Formula, Space group, Theory, Energy of formation [eV/atom], experiment
Ti₂CaSrO₆, No. 146, r2SCAN+D3(BJ)-ATM, -3.4, -
ditungsten carbide (W₂C), No. 162, optPBE-vdW, 0.0, W2C (P-3m1): formation enthalpy = -26.4 kJ/mol (298 K)